zinc-blende gallium monoarsenide (F4̄3m), -0.8% uniaxial strain along [110] by LDA => energy relative to the unstrained cell 0.544 meV/atom, uniaxial stress, positive in tension -0.977 GPa
monoclinic zinc metavanadate (C2/m), +2.4% biaxial strain in the (100) plane by PBE (remark: doubtful: this method may have relaxed the cell to another structure than the given one) => energy relative to the unstrained cell 8.803 meV/atom, mean in-plane stress, positive in tension 4.535 GPa
monoclinic ordered Hg₀.₅Zn₀.₅S (Cm), +1.6% biaxial strain in the (001) plane, other dimensions held by Stillinger-Weber (force field) => energy relative to the unstrained cell 5.776 meV/atom, mean in-plane stress, positive in tension 2.514 GPa
monoclinic ordered NiSi₀.₇₅Ge₀.₂₅ (Pm), +3% uniaxial strain along [100], other dimensions held by GFN1-xTB (tight binding) (remark: doubtful: it relaxed to a cell whose proportions differ from the given one's by over 8%) => energy relative to the unstrained cell 5.625 meV/atom, uniaxial stress, positive in tension 4.005 GPa
orthorhombic CdZn₂O₃ (Cmc2₁), -1% biaxial strain in the (001) plane by PBE => energy relative to the unstrained cell 1.490 meV/atom, mean in-plane stress, positive in tension -1.687 GPa
rhombohedral GaAlO₃ (R32), +3.6% uniaxial strain along [0001], other dimensions held by PET-OMAD-S+D3(BJ) (machine-learned potential) => energy relative to the unstrained cell 13.38 meV/atom, uniaxial stress, positive in tension 13.03 GPa
monoclinic nickel diarsenide (C2/c), +1% uniaxial strain along [001] by PET-OMAD-S (machine-learned potential) => energy relative to the unstrained cell 1.199 meV/atom, uniaxial stress, positive in tension 2.302 GPa
tetragonal LaYAl₂O₆ (I4̄2m), -1.2% biaxial strain in the (001) plane by MACE-MPA-0 (machine-learned potential) => energy relative to the unstrained cell 3.234 meV/atom, mean in-plane stress, positive in tension -4.093 GPa